Simulation summary

At the ωB97X-D3(BJ) level, gaseous LaCl3(CO)⁻ (doublet, anion of: carbonyltrichlorolanthanum) shows a max. Hirshfeld spin on any one Cl atom of 0.02 and an integrated spin density on the CO ligand (Hirshfeld partitioning) of 0.68.